orthorhombic SiP in Cmc21 by HSE → electronic permittivity 7.98, refractive index 2.83, birefringence 0.540, reflectance below the gap 0.228, electronic polarisability 6.94 Å³ per formula unit
As4 Be1 Cd1 Ge2 in I$\bar{4}$ by r²SCAN → electronic permittivity 13.0, ionic permittivity 1.70, refractive index 3.61, birefringence 0.071, reflectance below the gap 0.321, electronic polarisability 34.3 Å³ per formula unit